Relaxed structures from a DFT study of an N dangling bond (backed by three Ga) near the interface of SiO2 on the polar faces of GaN

They can include metastable forms and reference structures, such as a clean host or a free molecule. Learned potentials proposed many of the starting structures, and made any amorphous part.

A reaction's end (Ga79H8N75O73Si33), relaxed in r2SCAN:
268
Lattice="11.4786 0 0 -0.4415 11.4701 0 0.483 -0.349 25.1699" pbc="T T T"
N 2.293 8.858 0.438
N 8.449 7.211 0.512
N 4.584 11.123 0.606
N 9.372 4.191 0.704
N 6.238 4.889 0.749
N 3.215 5.741 0.714
N 0.109 6.489 0.716
N 5.401 8.021 0.689
N 1.874 0.466 0.85
N 10.698 9.57 0.828
N 7.71 10.364 0.844
N 10.302 1.197 0.909
N 7.187 1.934 0.903
N 0.999 3.476 0.85
N 4.097 2.73 0.971
Ga 4.063 9.357 1.221
Ga 8.004 5.441 1.27
Ga 1.872 7.07 1.265
Ga 10.243 7.742 1.256
Ga 7.189 8.557 1.327
Ga 1.017 10.095 1.322
Ga 6.747 0.122 1.39
Ga 3.705 0.89 1.351
Ga 8.966 2.44 1.442
Ga 2.752 4.005 1.437
Ga 11.113 4.748 1.365
Ga 4.988 6.212 1.374
Ga 0.553 1.711 1.504
Ga 5.867 3.194 1.529
Ga 9.443 10.897 1.497
N 1.889 7.052 3.249
N 10.241 7.781 3.246
N 4.081 9.324 3.221
N 6.742 0.126 3.349
N 3.667 0.896 3.333
N 11.137 4.729 3.322
N 8.049 5.501 3.259
N 4.976 6.262 3.315
N 7.18 8.543 3.28
N 1.011 10.075 3.283
N 0.573 1.683 3.423
N 8.942 2.443 3.393
N 5.858 3.197 3.443
N 2.756 3.984 3.37
N 9.407 10.851 3.42
Ga 3.206 5.776 3.95
Ga 0.11 6.528 3.906
Ga 8.497 7.266 3.939
Ga 5.404 8.056 3.925
Ga 2.338 8.821 3.932
Ga 10.732 9.545 3.949
Ga 1.902 0.382 3.968
Ga 10.278 1.175 4.029
Ga 7.18 1.906 4.014
Ga 4.072 2.685 4.004
Ga 0.99 3.48 4
Ga 9.365 4.246 3.967
Ga 6.305 5.003 3.984
Ga 7.625 10.321 3.975
Ga 4.533 11.085 3.963
N 1.887 0.382 5.923
N 0.989 3.464 5.931
N 9.363 4.246 5.918
N 6.296 5.004 5.931
N 3.221 5.764 5.896
N 0.119 6.524 5.879
N 8.497 7.278 5.903
N 5.418 8.052 5.898
N 2.343 8.83 5.894
N 10.74 9.558 5.903
N 7.627 10.324 5.93
N 4.537 11.091 5.927
N 10.278 1.164 5.975
N 7.166 1.916 5.95
N 4.069 2.694 5.955
Ga 8.931 2.453 6.542
Ga 11.14 4.733 6.534
Ga 1.899 7.04 6.506
Ga 10.263 7.792 6.539
Ga 6.747 0.129 6.573
Ga 3.644 0.894 6.56
Ga 0.587 1.673 6.57
Ga 5.85 3.217 6.559
Ga 2.743 3.996 6.559
Ga 8.046 5.51 6.595
Ga 4.976 6.274 6.575
Ga 7.18 8.548 6.573
Ga 4.105 9.312 6.576
Ga 1.008 10.081 6.578
Ga 9.407 10.82 6.55
N 1.925 7.043 8.434
N 6.759 0.134 8.531
N 3.638 0.898 8.512
N 0.602 1.665 8.527
N 8.916 2.45 8.47
N 5.839 3.225 8.507
N 2.713 4.008 8.501
N 11.136 4.712 8.478
N 4.984 6.27 8.54
N 10.257 7.795 8.493
N 7.192 8.554 8.539
N 9.429 10.807 8.501
N 8.028 5.506 8.56
N 4.122 9.312 8.551
N 1.011 10.088 8.556
Ga 10.263 1.17 9.021
Ga 0.155 6.518 9.001
Ga 7.159 1.945 9.137
Ga 4.045 2.725 9.069
Ga 9.368 4.217 9.134
Ga 2.33 8.792 9.147
Ga 4.54 11.128 9.132
Ga 1.903 0.393 9.233
Ga 0.972 3.457 9.19
Ga 6.259 4.981 9.242
Ga 3.209 5.77 9.182
Ga 8.507 7.281 9.202
Ga 5.455 8.024 9.211
Ga 10.742 9.54 9.211
Ga 7.669 10.337 9.174
N 10.229 1.181 10.898
N 0.224 6.52 10.866
N 3.983 2.757 10.954
N 7.122 1.953 11.086
N 9.353 4.203 11.073
N 3.223 5.763 11.106
N 2.37 8.796 11.097
N 7.737 10.363 11.122
N 4.532 11.148 11.117
N 0.898 3.428 11.214
N 8.506 7.267 11.18
N 5.482 8.049 11.233
N 1.925 0.404 11.29
N 6.213 4.952 11.255
N 10.789 9.484 11.254
Ga 4.124 9.337 11.49
Ga 11.104 4.841 11.604
Ga 6.797 0.157 11.709
Ga 3.744 1.045 11.746
Ga 0.43 1.571 11.71
Ga 8.918 2.413 11.672
Ga 5.717 3.116 11.73
Ga 10.347 7.592 11.672
Ga 9.535 10.904 11.684
Ga 2.715 3.997 11.799
Ga 8.014 5.447 11.772
Ga 1.891 6.996 11.791
Ga 7.269 8.615 11.894
Ga 1.093 10.032 11.924
Ga 4.912 6.264 11.961
O 10.63 6.047 13.052
O 10.963 0.325 13.19
O 4.882 2.04 13.211
H 2.73 3.936 13.324
H 1.676 6.933 13.3
O 8.937 1.986 13.436
O 6.65 -0.162 13.451
O 8.181 5.309 13.563
O 7.406 8.936 13.689
O 1.477 9.778 13.67
O 4.813 6.367 13.787
Si 9.608 5.579 14.239
Si 9.827 0.926 14.258
Si 7.078 10.356 14.41
Si 4.969 2.426 14.813
O 8.505 11.117 14.754
O 6.068 3.641 14.861
O 10.15 4.243 14.942
O 3.186 8.088 14.895
Si 2.4 9.501 14.947
O 3.554 10.655 14.968
Si 3.946 6.676 15.117
O 3.523 2.919 15.342
O 2.828 5.494 15.325
O 9.639 6.824 15.274
O 10.59 1.679 15.468
O 5.448 1.206 15.748
O 0.993 3.505 15.665
O 6.108 10.24 15.719
Si 10.906 3.208 15.921
Si 2.501 4.029 15.93
O 7.378 5.849 16.026
Si 4.747 11.087 15.986
Si 6.787 4.32 16.15
O 1.553 9.556 16.311
Si 8.532 6.946 16.434
O 4.801 6.793 16.531
O 8.201 8.524 16.648
O 7.919 3.303 16.684
O 10.516 9.874 16.856
O 5.632 4.444 17.288
O 10.367 3.37 17.458
O 2.615 4.116 17.518
Si 0.508 9.592 17.514
Si 9.034 9.65 17.484
O 4.239 10.812 17.496
O 8.117 10.969 17.671
Si 5.282 5.936 17.846
O 9.129 6.472 17.861
Si 8.836 3.209 18.026
O 0.53 8.169 18.311
O 0.927 10.796 18.535
O 6.613 6.429 18.68
O 8.601 1.816 18.788
Si 2.756 4.87 18.921
O 4.072 5.824 18.906
Si 4.891 -0.173 19.028
Si 8.024 0.321 18.979
O 9.384 9.195 19.007
O 6.435 0.284 19.139
O 8.365 4.361 19.077
Si 8.147 5.971 19.054
O 1.47 5.807 19.217
O 4.004 1.161 19.294
Si 1 7.306 19.605
O 2.925 3.663 19.961
O 4.047 10.049 20.012
Si 1.208 -0.132 20.062
O 1.647 1.413 20.276
Si 3.132 2.104 20.295
O 2.275 8.059 20.252
O 8.165 11.09 20.328
Si 9.441 10.104 20.356
O 8.61 6.618 20.452
O 10.71 11.094 20.486
O 11.239 7.141 20.658
Si 2.885 9.388 20.948
H 7.561 2.787 21.053
O 1.705 10.488 21.061
Si 9.773 7.366 21.299
O 9.476 8.952 21.475
H 7.606 2.272 21.587
O 3.95 2.196 21.685
O 5.359 0.049 22.331
O 3.252 8.947 22.477
Si 4.822 1.474 22.818
O 9.659 6.753 22.822
O 5.733 8.963 23.408
O 4.925 4.485 23.489
O 11.058 4.587 23.541
O 1.129 7.639 23.499
O 6.016 2.233 23.624
O 9.766 2.229 23.62
O 8.358 4.421 23.642
O 2.326 5.036 23.558
O 1.111 1.188 23.729
O 6.969 6.566 23.654
O 7.786 -0.243 23.8
O 4.268 6.917 23.801
O 8.321 8.637 23.83
Si 2.287 8.701 23.779
Ga 5.597 10.703 23.782
O 9.908 10.653 23.824
Ga 0.761 5.894 23.925
Si 8.525 7.05 23.94
O 1.619 10.192 23.875
O 3.688 1.012 23.952
Si 9.786 3.769 24.05
Ga 6.598 4.005 23.971
Ga 10.846 0.895 24.105
Si 3.775 5.384 24.085
Si 5.73 7.562 24.087
Si 8.441 10.171 24.243
Si 2.295 0.27 24.259
H 7.639 1.554 25.047
H 1.491 3.073 24.996
H 11.127 9.344 24.981
H 4.675 2.404 25.126

A reaction's end (Ga79H8N75O73Si33), relaxed in r2SCAN:
268
Lattice="11.4786 0 0 -0.4415 11.4701 0 0.483 -0.349 25.1699" pbc="T T T"
N 2.292 8.875 0.43
N 8.455 7.229 0.514
N 4.601 11.148 0.594
N 9.375 4.194 0.684
N 3.211 5.762 0.721
N 0.101 6.495 0.709
N 5.406 8.034 0.692
N 1.883 0.486 0.849
N 6.24 4.905 0.753
N 10.7 9.591 0.834
N 7.708 10.399 0.812
N 10.311 1.223 0.923
N 7.203 1.982 0.942
N 1.009 3.49 0.86
N 4.113 2.752 0.972
Ga 4.078 9.386 1.211
Ga 7.994 5.455 1.286
Ga 1.871 7.087 1.266
Ga 10.246 7.759 1.265
Ga 7.184 8.595 1.329
Ga 1.024 10.113 1.329
Ga 6.771 0.229 1.361
Ga 3.729 0.912 1.353
Ga 2.77 4.018 1.447
Ga 11.12 4.755 1.376
Ga 4.992 6.224 1.378
Ga 0.57 1.73 1.53
Ga 8.908 2.435 1.47
Ga 5.916 3.171 1.536
Ga 9.432 10.909 1.509
N 1.889 7.068 3.247
N 10.247 7.795 3.248
N 4.084 9.34 3.214
N 3.676 0.911 3.333
N 11.142 4.746 3.324
N 8.058 5.513 3.261
N 4.981 6.281 3.317
N 7.189 8.559 3.277
N 1.016 10.091 3.285
N 6.747 0.126 3.356
N 0.585 1.695 3.437
N 8.977 2.463 3.429
N 2.758 4 3.377
N 9.412 10.867 3.423
N 5.848 3.227 3.47
Ga 0.116 6.543 3.912
Ga 8.501 7.282 3.939
Ga 5.408 8.075 3.92
Ga 2.347 8.836 3.931
Ga 1.917 0.394 3.976
Ga 10.29 1.189 4.048
Ga 7.186 1.921 3.982
Ga 4.079 2.701 4.012
Ga 0.996 3.496 4.009
Ga 9.375 4.26 3.984
Ga 6.305 5.017 3.991
Ga 3.212 5.792 3.952
Ga 10.737 9.561 3.953
Ga 7.624 10.339 3.981
Ga 4.547 11.1 3.96
N 1.894 0.392 5.928
N 7.174 1.928 5.94
N 0.994 3.476 5.938
N 9.37 4.263 5.931
N 6.304 5.022 5.939
N 3.226 5.777 5.898
N 0.126 6.534 5.882
N 8.503 7.291 5.902
N 5.424 8.066 5.895
N 2.349 8.841 5.894
N 10.747 9.569 5.905
N 7.637 10.334 5.936
N 4.542 11.102 5.929
N 10.289 1.171 5.99
N 4.07 2.705 5.965
Ga 8.934 2.463 6.539
Ga 11.146 4.745 6.543
Ga 1.906 7.051 6.509
Ga 10.268 7.802 6.541
Ga 6.755 0.145 6.566
Ga 3.652 0.904 6.564
Ga 0.596 1.683 6.578
Ga 5.859 3.226 6.551
Ga 2.749 4.008 6.564
Ga 8.051 5.524 6.602
Ga 4.982 6.287 6.576
Ga 7.185 8.56 6.574
Ga 4.111 9.325 6.575
Ga 1.015 10.091 6.58
Ga 9.414 10.828 6.557
N 1.93 7.052 8.437
N 6.765 0.143 8.528
N 3.644 0.906 8.517
N 0.61 1.674 8.535
N 8.922 2.458 8.471
N 5.846 3.233 8.505
N 2.719 4.018 8.505
N 11.143 4.721 8.486
N 4.989 6.279 8.541
N 10.263 7.802 8.495
N 7.198 8.561 8.541
N 9.436 10.814 8.507
N 8.034 5.515 8.566
N 4.128 9.319 8.551
N 1.017 10.096 8.558
Ga 10.269 1.179 9.022
Ga 0.161 6.527 9.007
Ga 7.165 1.952 9.134
Ga 4.052 2.734 9.067
Ga 9.373 4.223 9.136
Ga 2.337 8.8 9.149
Ga 4.548 11.136 9.13
Ga 1.91 0.4 9.235
Ga 0.98 3.466 9.194
Ga 6.264 4.988 9.24
Ga 3.215 5.779 9.184
Ga 8.513 7.289 9.204
Ga 5.461 8.032 9.211
Ga 10.749 9.546 9.213
Ga 7.673 10.346 9.172
N 10.236 1.187 10.901
N 0.229 6.525 10.872
N 3.989 2.762 10.952
N 7.127 1.957 11.086
N 9.359 4.206 11.077
N 3.229 5.769 11.108
N 2.376 8.801 11.099
N 7.741 10.368 11.122
N 4.537 11.152 11.114
N 0.905 3.434 11.218
N 8.513 7.271 11.182
N 5.487 8.053 11.234
N 1.931 0.407 11.296
N 6.218 4.957 11.255
N 10.794 9.487 11.253
Ga 4.131 9.343 11.488
Ga 11.109 4.845 11.607
Ga 6.801 0.16 11.707
Ga 3.751 1.049 11.745
Ga 0.438 1.577 11.706
Ga 8.923 2.416 11.675
Ga 5.722 3.12 11.725
Ga 10.352 7.598 11.674
Ga 9.539 10.907 11.683
Ga 2.723 4.002 11.799
Ga 8.018 5.45 11.77
Ga 1.897 7.002 11.794
Ga 7.274 8.618 11.89
Ga 1.096 10.034 11.926
Ga 4.918 6.268 11.961
O 10.636 6.042 13.06
O 10.956 0.311 13.193
O 4.882 2.027 13.206
H 2.742 3.94 13.323
H 1.684 6.93 13.302
O 6.646 -0.172 13.448
O 8.932 1.976 13.437
O 8.181 5.308 13.562
O 7.413 8.93 13.686
O 1.466 9.754 13.672
O 4.82 6.361 13.789
Si 9.608 5.57 14.24
Si 9.822 0.915 14.258
Si 7.075 10.347 14.406
Si 4.963 2.407 14.808
O 8.496 11.112 14.763
O 6.064 3.619 14.863
O 10.139 4.228 14.944
O 3.19 8.074 14.904
Si 2.391 9.48 14.947
O 3.539 10.641 14.968
Si 3.951 6.662 15.117
O 3.517 2.9 15.334
O 2.831 5.48 15.316
O 9.638 6.805 15.287
O 10.588 1.666 15.469
O 5.438 1.186 15.747
O 0.987 3.497 15.657
O 6.1 10.22 15.711
Si 10.902 3.195 15.918
Si 2.498 4.015 15.917
O 7.378 5.816 16.034
Si 4.74 11.066 15.978
Si 6.783 4.29 16.155
O 1.539 9.525 16.309
Si 8.527 6.916 16.442
O 4.803 6.767 16.536
O 7.911 3.269 16.69
O 8.181 8.491 16.654
O 10.496 9.842 16.851
O 5.628 4.415 17.295
O 10.365 3.35 17.458
O 2.614 4.102 17.505
Si 0.489 9.563 17.507
Si 9.015 9.619 17.48
O 4.241 10.782 17.49
O 8.096 10.937 17.67
Si 5.28 5.909 17.851
O 9.124 6.444 17.872
Si 8.835 3.178 18.026
O 0.511 8.148 18.317
O 0.905 10.773 18.522
O 6.611 6.395 18.692
O 8.607 1.783 18.791
Si 2.747 4.852 18.909
O 4.068 5.798 18.909
Si 4.879 -0.194 19.019
Si 8.011 0.293 18.977
O 9.366 9.162 19.002
O 6.42 0.275 19.144
O 8.368 4.325 19.086
Si 8.145 5.936 19.063
O 1.463 5.79 19.205
O 3.977 1.135 19.265
Si 0.994 7.284 19.605
O 2.895 3.638 19.945
Si 1.188 -0.159 20.048
O 4.034 10.032 20.007
O 1.618 1.389 20.255
Si 3.104 2.078 20.265
O 2.268 8.038 20.251
Si 9.427 10.07 20.35
O 8.15 11.056 20.326
O 8.613 6.574 20.466
O 10.692 11.067 20.479
O 11.241 7.103 20.669
Si 2.875 9.371 20.946
O 1.688 10.466 21.048
H 7.976 2.547 21.173
Si 9.775 7.33 21.305
O 9.478 8.917 21.468
H 7.556 2.074 21.563
O 3.918 2.161 21.652
O 5.328 0.015 22.325
O 3.237 8.933 22.477
Si 4.809 1.459 22.781
O 9.663 6.726 22.841
H 8.895 1.823 23.349
O 5.75 8.986 23.438
O 6.037 2.215 23.511
O 9.783 2.192 23.538
O 4.901 4.448 23.535
O 11.07 4.53 23.525
O 1.104 7.658 23.511
O 8.324 4.296 23.578
O 2.321 5.063 23.557
O 7.838 -0.22 23.683
O 1.132 1.223 23.723
O 6.996 6.58 23.663
O 4.297 6.909 23.788
Si 2.272 8.716 23.783
O 8.351 8.663 23.804
Ga 5.633 10.743 23.788
O 9.929 10.654 23.788
O 3.695 1.045 23.948
Ga 0.753 5.9 23.927
O 1.62 10.22 23.864
Ga 6.566 3.936 24.023
Si 8.536 7.089 23.952
Si 9.762 3.827 24.081
Si 3.774 5.393 24.097
Si 5.746 7.572 24.092
Ga 10.932 0.826 24.184
Si 8.45 10.195 24.221
Si 2.318 0.291 24.265
H 1.509 3.086 25.007
H 11.132 9.348 24.986
H 4.671 2.418 25.126

A reaction's end (Ga79H8N75O73Si33), relaxed in r2SCAN:
268
Lattice="11.4786 0 0 -0.4415 11.4701 0 0.483 -0.349 25.1699" pbc="T T T"
N 2.294 8.857 0.438
N 8.45 7.209 0.511
N 4.585 11.122 0.605
N 9.373 4.19 0.704
N 6.239 4.888 0.749
N 3.216 5.739 0.713
N 0.11 6.487 0.716
N 5.402 8.019 0.688
N 1.875 0.465 0.849
N 1 3.474 0.85
N 10.699 9.569 0.827
N 7.711 10.362 0.844
N 10.303 1.195 0.908
N 7.188 1.933 0.903
N 4.098 2.728 0.97
Ga 4.064 9.355 1.22
Ga 8.005 5.439 1.27
Ga 1.873 7.069 1.264
Ga 10.244 7.74 1.255
Ga 7.19 8.555 1.327
Ga 1.018 10.094 1.321
Ga 6.748 0.12 1.39
Ga 3.706 0.889 1.35
Ga 8.967 2.439 1.442
Ga 2.753 4.003 1.436
Ga 11.114 4.746 1.364
Ga 4.989 6.21 1.374
Ga 0.554 1.71 1.503
Ga 5.868 3.192 1.529
Ga 9.444 10.895 1.496
N 1.889 7.051 3.248
N 10.242 7.779 3.245
N 4.082 9.322 3.221
N 6.743 0.125 3.349
N 3.668 0.894 3.332
N 11.138 4.728 3.321
N 8.05 5.5 3.259
N 4.977 6.261 3.314
N 7.181 8.541 3.28
N 1.012 10.074 3.283
N 0.574 1.682 3.423
N 8.943 2.442 3.393
N 5.859 3.195 3.442
N 2.757 3.982 3.369
N 9.408 10.85 3.419
Ga 3.207 5.775 3.949
Ga 0.111 6.527 3.905
Ga 8.498 7.265 3.938
Ga 5.405 8.054 3.924
Ga 2.34 8.819 3.931
Ga 10.733 9.543 3.949
Ga 1.903 0.38 3.968
Ga 10.279 1.174 4.028
Ga 7.181 1.904 4.013
Ga 4.073 2.683 4.003
Ga 0.991 3.479 3.999
Ga 9.366 4.245 3.966
Ga 6.306 5.002 3.983
Ga 7.626 10.319 3.974
Ga 4.534 11.084 3.962
N 1.888 0.38 5.922
N 7.167 1.915 5.949
N 0.99 3.462 5.931
N 9.364 4.245 5.917
N 6.297 5.002 5.931
N 3.222 5.763 5.896
N 0.12 6.522 5.878
N 8.498 7.277 5.902
N 5.418 8.05 5.897
N 2.344 8.828 5.894
N 10.74 9.556 5.902
N 7.628 10.322 5.929
N 4.538 11.089 5.927
N 10.279 1.163 5.974
N 4.069 2.693 5.954
Ga 8.932 2.452 6.542
Ga 11.141 4.731 6.533
Ga 1.9 7.038 6.506
Ga 10.264 7.79 6.538
Ga 9.408 10.818 6.549
Ga 6.748 0.127 6.572
Ga 3.645 0.892 6.559
Ga 0.588 1.672 6.569
Ga 5.851 3.216 6.558
Ga 2.744 3.994 6.559
Ga 8.047 5.509 6.594
Ga 4.977 6.272 6.574
Ga 7.181 8.546 6.573
Ga 4.106 9.31 6.575
Ga 1.009 10.079 6.577
N 1.926 7.041 8.434
N 6.76 0.133 8.53
N 3.639 0.896 8.511
N 0.602 1.663 8.526
N 8.916 2.449 8.469
N 5.84 3.223 8.506
N 2.714 4.006 8.5
N 11.137 4.71 8.477
N 4.984 6.268 8.539
N 10.258 7.793 8.493
N 7.193 8.552 8.539
N 4.123 9.31 8.55
N 9.43 10.806 8.5
N 8.028 5.504 8.559
N 1.012 10.087 8.555
Ga 10.264 1.168 9.02
Ga 0.156 6.517 9.001
Ga 7.16 1.943 9.136
Ga 4.045 2.724 9.068
Ga 9.368 4.215 9.133
Ga 2.331 8.79 9.146
Ga 4.541 11.126 9.131
Ga 1.903 0.391 9.232
Ga 0.973 3.455 9.189
Ga 6.26 4.979 9.242
Ga 3.21 5.768 9.181
Ga 8.507 7.279 9.202
Ga 5.456 8.023 9.21
Ga 10.743 9.538 9.21
Ga 7.67 10.335 9.173
N 10.229 1.179 10.898
N 0.224 6.518 10.865
N 3.984 2.755 10.953
N 7.122 1.951 11.085
N 9.354 4.201 11.072
N 3.224 5.761 11.105
N 2.37 8.794 11.096
N 7.737 10.362 11.121
N 4.532 11.146 11.116
N 0.898 3.426 11.213
N 8.507 7.265 11.18
N 5.483 8.047 11.232
N 1.926 0.402 11.289
N 6.213 4.951 11.255
N 10.789 9.482 11.253
Ga 4.125 9.336 11.489
Ga 11.104 4.839 11.603
Ga 6.797 0.155 11.707
Ga 3.745 1.043 11.745
Ga 0.431 1.569 11.709
Ga 8.919 2.411 11.671
Ga 5.717 3.115 11.73
Ga 10.348 7.59 11.671
Ga 9.535 10.902 11.683
Ga 2.716 3.995 11.798
Ga 8.014 5.445 11.771
Ga 1.891 6.995 11.79
Ga 7.269 8.613 11.893
Ga 1.094 10.03 11.923
Ga 4.912 6.262 11.96
O 10.631 6.044 13.051
O 10.963 0.323 13.189
O 4.882 2.038 13.21
H 2.73 3.935 13.323
H 1.677 6.931 13.299
O 6.65 -0.164 13.45
O 8.937 1.985 13.435
O 8.182 5.306 13.562
O 7.406 8.934 13.688
O 1.476 9.775 13.669
O 4.812 6.367 13.787
Si 9.608 5.577 14.238
Si 9.827 0.924 14.257
Si 7.078 10.354 14.409
Si 4.968 2.424 14.812
O 8.505 11.116 14.754
O 6.067 3.639 14.86
O 10.149 4.242 14.943
O 3.184 8.085 14.897
Si 2.399 9.499 14.946
O 3.554 10.653 14.966
Si 3.945 6.675 15.116
O 3.522 2.916 15.341
O 2.828 5.492 15.324
O 9.638 6.823 15.273
O 10.59 1.678 15.467
O 5.447 1.204 15.747
O 0.993 3.503 15.665
O 6.107 10.238 15.718
Si 10.906 3.207 15.921
Si 2.501 4.027 15.929
O 7.378 5.847 16.025
Si 4.747 11.085 15.984
Si 6.786 4.318 16.149
O 1.552 9.557 16.309
Si 8.531 6.945 16.432
O 4.8 6.79 16.531
O 8.2 8.523 16.647
O 7.918 3.301 16.683
O 10.515 9.873 16.855
O 5.632 4.442 17.288
O 10.367 3.367 17.458
O 2.616 4.114 17.517
Si 0.507 9.591 17.513
Si 9.033 9.649 17.483
O 4.238 10.81 17.494
O 8.115 10.967 17.67
Si 5.281 5.934 17.846
O 9.129 6.471 17.86
Si 8.835 3.207 18.025
O 0.53 8.167 18.309
O 0.925 10.795 18.534
O 6.613 6.428 18.68
O 8.598 1.815 18.788
Si 2.755 4.869 18.92
O 4.072 5.821 18.906
Si 4.889 -0.174 19.026
Si 8.023 0.32 18.978
O 9.382 9.193 19.006
O 6.432 0.282 19.137
O 8.364 4.359 19.075
Si 8.147 5.97 19.053
O 1.469 5.806 19.215
O 4.002 1.16 19.292
Si 1 7.305 19.603
O 2.922 3.662 19.961
O 4.044 10.049 20.01
Si 1.206 -0.134 20.062
O 2.275 8.057 20.25
O 1.647 1.41 20.277
Si 3.131 2.102 20.294
O 8.162 11.088 20.327
Si 9.439 10.103 20.355
O 8.61 6.616 20.451
O 10.708 11.093 20.485
O 11.239 7.141 20.656
Si 2.884 9.386 20.947
H 7.542 2.811 21.041
O 1.701 10.484 21.06
Si 9.773 7.364 21.298
O 9.475 8.95 21.474
H 7.583 2.3 21.579
O 3.951 2.194 21.683
O 5.36 0.047 22.331
O 3.252 8.945 22.475
Si 4.822 1.473 22.817
O 9.66 6.752 22.821
O 5.734 8.961 23.407
O 4.926 4.484 23.489
O 11.059 4.586 23.541
O 1.13 7.638 23.498
O 6.016 2.232 23.623
O 9.767 2.228 23.619
O 8.36 4.42 23.642
O 2.327 5.034 23.558
O 1.112 1.187 23.729
O 6.97 6.564 23.653
O 7.787 -0.245 23.8
O 4.269 6.915 23.8
O 8.321 8.635 23.83
Si 2.288 8.699 23.778
Ga 5.598 10.701 23.782
O 9.909 10.652 23.824
Ga 0.762 5.892 23.924
Si 8.526 7.048 23.939
O 1.62 10.19 23.875
O 3.689 1.011 23.951
Si 9.787 3.768 24.049
Ga 6.599 4.004 23.97
Ga 10.847 0.894 24.104
Si 3.776 5.382 24.084
Si 5.731 7.56 24.086
Si 8.442 10.169 24.242
Si 2.296 0.269 24.258
H 7.64 1.552 25.047
H 1.493 3.071 24.996
H 11.128 9.342 24.981
H 4.677 2.402 25.125
